First-principles data

compound & system & functional & remark & result \\
\hline
(0001) surface of fluorinated α-Al2O3, 15.3 F atoms/nm² & reaction Al(NH2)* + F* + NH3(g) → Al(NH2)2* + HF(g) at a top Al atom (originally bonded to 3 O and 3 F), 1.37 nm² cell & RPBE//r2SCAN+rVV10 & not checked against measurements; a state may be metastable & reaction energy of the ligand's uptake 1.09 eV \\
hydroxylated m-HfO2(-111) with terminal and bridging OH coverages of 2.3 and 2.3 nm⁻² & Cl atom (bonded to Si, and to Hf of the surface; Cl-Si 2.30 Å, Cl-surface Hf 2.69 Å) of intact adsorbed SiMeCl3, coverage 0.76 per nm² & r2SCAN ΔSCF on r2SCAN+rVV10 geometries & its lab check passed, but had no case like this; at best metastable, as a reacted form is lower & core-level Cl 2p3/2 binding energy (from the vacuum level of the adsorbate-free surface, calibrated to one measured line) 204.03 eV \\